Calculated properties

Task: estimate the PBE result for Cs$_{2}$SnPbI$_{6}$ (Pmn2$_{1}$).
Answer: enthalpy of mixing ΔH$_{mix}$ from the Pnma end members CsPbI$_{3}$ and CsSnI$_{3}$ 0.097 meV per atom